DFT results

r2SCAN gives As on Si's site near the interface of SiO2 on Si0.75Ge0.25(001) strained to Si (a-SiO2 side, 1.2 Å from interface 1, site with 4 O nearest neighbors) (remark: one site in one model; shallow levels aren't counted; includes a wider rearrangement of the stack; the defect moves or rebonds away from this site) a stable charge state at the VBM of Si0.75Ge0.25 of 1 e and a stable defect charge state at E_F = E_C of Si0.75Ge0.25 of -1 e.